{"compound": "gas-phase dissociation Si(OH)3(OEt) → Si(OH)2(OEt) + OH", "method": "PBE0-D3(BJ)//ωB97X-D3(BJ)", "remark": "not checked against measurements", "D_0 [eV]": 5.63}
{"compound": "gas-phase dissociation VEtCl3 → VCl3 + C2H5", "method": "PBE0-D3(BJ)//ωB97X-D3(BJ)", "remark": "not checked against measurements", "D_0 [eV]": 1.63}
{"compound": "cleavage of the VCl₃–O bond in gas-phase VOCl₃", "method": "r²SCAN-D4//ωB97X-D3(BJ)", "remark": "not checked against measurements", "D_0 [eV]": 6.13}
{"compound": "the gas-phase dissociation Nb(NtBu)H3 → Nb(NtBu)H2 + H", "method": "r²SCAN-D4//ωB97X-D3(BJ)", "remark": "not checked against measurements", "D_0 [eV]": 2.98}
{"compound": "gas-phase dissociation ZnMe(SiH3) → ZnMe + SiH3", "method": "PBE0-D3(BJ)//ωB97X-D3(BJ)", "remark": "not checked against measurements", "D_0 [eV]": 2.89}
{"compound": "gas-phase dissociation ZnH(NEt2) → Zn(NEt2) + H", "method": "CCSD(T)//ωB97X-D3(BJ)", "remark": "not checked against measurements", "D_0 [eV]": 3.54}
{"compound": "gas-phase dissociation BCl3(NCMe) → BCl2(NCMe) + Cl", "system": "NCMe: acetonitrile", "method": "PBE0-D3(BJ)//ωB97X-D3(BJ)", "remark": "not checked against measurements", "D_0 [eV]": 3.48}
{"compound": "cleavage of the SnBr₂–Cl bond in gas-phase SnClBr₂", "method": "r²SCAN-D4//ωB97X-D3(BJ)", "remark": "not checked against measurements", "D_0 [eV]": 2.11}